Simulation summary

Within PBE+D3, willemite-II silicon nitride (I-43d) is found to have a calculated electronic band gap of 4.0 eV. In the lab, Si3N4 (amorphous) shows a band gap of 5.0 eV (approximate value). ordered WSe<sub>1.25</sub>Te<sub>0.75</sub> (Cm) (+0.8% equibiaxial strain in (100)) was studied in PBE+D3(BJ), where its V/N equals 22 Å3/atom. Sn3Ge2C9 (R3m) was studied in r2SCAN (remark: doubtful: it includes the strain energy of another functional's geometry), where its E<sub>form</sub> equals 1.0 eV/atom. Within PET-OMAD-S+D3(BJ) (machine-learned potential), AlBNAs (P-6m2) (at 4.5 GPa) (remark: without LO-TO splitting) is found to have a highest phonon wavenumber at q = 0 (without LO–TO splitting) of 957 cm-1. Within SevenNet-0 (machine-learned potential), GePdPtSi (Pmn2<sub>1</sub>) (+1% axial strain in the [001] direction) is found to have a strain energy of 0.235 meV atom⁻¹ and a tension-positive uniaxial stress of 0.510 GPa. CGeSn<sub>2</sub> (R3m) was studied in PW91 (remark: doubtful: it includes the strain energy of another functional's geometry), where its E<sub>form</sub> equals 0.6 eV/atom. A two-dimensional crystal of Sb<sub>2</sub>Se<sub>2</sub>Te (biaxial strain ε<sub>∥</sub> = +1.5%) was studied in HSE06@PBE, where its calculated minimum direct band gap equals 1.322 eV. Within r2SCAN, Cr<sub>2</sub>O<sub>6</sub>RbY (P4/mmm) is found to have a calculated electronic band gap of 0.0 eV. Within PBEsol, TiHf2C2N (P3m1) is found to have a near-Fermi-level density of states (DOS, window half-width ≈ 0.2 eV) of 0.210 states/eV per atom, a free-carrier plasma energy averaged over all directions of 4.988 eV, an intraband plasma frequency ω<sub>p</sub> (E ∥ ab) of 5.330 eV, an ω<sub>p</sub> ∥ c of 4.222 eV, a direction-averaged resistivity scaling figure of merit (ρ<sub>0λ</sub>) of 14.32 10⁻¹⁶ Ω m² and a resistivity–mean free path product in the basal plane of 12.51 10⁻¹⁶ Ω m². Within LDA, ordered W<sub>0.25</sub>Mo<sub>0.75</sub>SeTe (Pm) (remark: doubtful: it includes the strain energy of another functional's geometry) is found to have an E<sub>form</sub> of -0.4 eV/atom. Within PBE+D3(BJ), ordered AlSeCl<sub>0.5</sub>Br<sub>0.5</sub> (Pmm2) (-1.2% equibiaxial strain in (001)) is found to have an ε<sub>s</sub> of 12. TiVSi4 (F222) (+1% biaxial strain in the (100) plane) was studied in PET-OMAD-S (machine-learned potential), where its V/N equals 13 Å3/atom. B<sub>2</sub>CoFe<sub>3</sub> (Fmm2) was studied in PBEsol, where its mass per unit volume equals 8.025 g/cm³, its average nearest-neighbor distance equals 2.109 angstrom, its unit cell dimension a equals 4.151 angstrom, its b-axis length equals 6.997 angstrom, its cell parameter along the c axis equals 7.070 angstrom and its mean distance d<sub>avg</sub> of the 15 nearest atoms from the Co site equals 2.446 angstrom. Within LDA, TiMo2ReS8 (Pmm2, #25) ((010)-plane biaxial strain: -1%) is found to have a near-Fermi-level density of states (DOS, window half-width ≈ 0.4 eV) of 0.454 states/eV per atom. double perovskite Ba<sub>2</sub>MoO<sub>6</sub>Zn (-0.75% equibiaxial strain in (001)) was studied in PBEsol, where its mass per unit volume equals 6.778 g/cm³, its average nearest-neighbor distance equals 2.118 angstrom, its shortest O–neighbor distance in the first coordination shell equals 1.917 angstrom, its longest O–X distance (X = first-shell neighbor) equals 2.143 angstrom and its ε<sub>zz</sub> (z normal to the (001) plane) equals 0.862 %. Ge<sub>2</sub>N<sub>4</sub>Si (R3m) (+1.5% equibiaxial strain in (0001)) was studied in PBE (remark: doubtful), where its strain energy equals 7.939 meV atom⁻¹. Within LDA, Co<sub>6</sub>GeSiTa (P-6) (ferromagnetic) is found to have a magnetic moment of 0.3 Bohr magnetons per atom. Within PBE, MgCd2ZnTe4 (I-4) (+0.5% biaxial strain in the (001) plane) is found to have a direction-averaged hole mass m<sub>h</sub> (harmonic mean) of 0.221 m₀, a strain energy of 0.170 meV atom⁻¹ and a mean in-plane stress σ<sub>∥</sub> (positive = tensile) of 0.206 GPa. Within PBE, ordered Ba<sub>0.5</sub>Sr<sub>0.5</sub>RuO<sub>3</sub> (Amm2) is found to have a longest O–X distance (X = first-shell neighbor) of 2.071 angstrom. T-phase bismuth ferrite (-0.8% equibiaxial strain in (001)) was studied in rev-vdW-DF2, where its maximum site-projected spin moment equals 3.648 Bohr magnetons, its strain energy equals 1.198 meV atom⁻¹ and its mean in-plane stress σ<sub>∥</sub> (positive = tensile) equals -1.708 GPa. In experiments on unstrained BiFeO3 (perovskite, R3c), the ordered moment is 3.7 μB (for Fe, neutron diffraction). Within revPBE, gamma-CuTi (P4/nmm) is found to have a near-Fermi-level density of states (DOS, window half-width ≈ 0.2 eV) of 0.624 states/eV per atom. Within PBEsol, O<sub>6</sub>SnTiZn<sub>2</sub> (R3) (+1% axial strain in the [0001] direction) is found to have a V/N of 11 Å3/atom. tungsten disilicide (WSi<sub>2</sub>) (P6<sub>4</sub>22) (using the CrSi<sub>2</sub> cell parameters) was studied in PBE, where its average nearest-neighbor distance equals 2.470 angstrom and its mean distance d<sub>avg</sub> of the 10 nearest atoms from the W site equals 2.522 angstrom. Within HSE03, SeTeW (P6<sub>3</sub>mc) is found to have a calculated minimum direct band gap of 1.555 eV.